- TiCoPtGa (space group I-4m2), (100) surface, 5.8 Å film: SCAN+rVV10 (remark: doubtful: it includes the strain energy of another functional's geometry) specific surface energy 2.70 J/m2
- La2NiGa6 (space group Fm-3m), (111) surface plane, 15.3 Å thick: r²SCAN+rVV10 specific surface energy 1.36 J/m2